According to PBEsol, Pb4CdSeTe4 in I4/mmm, #139 has a θ_D^el of 182.3 K.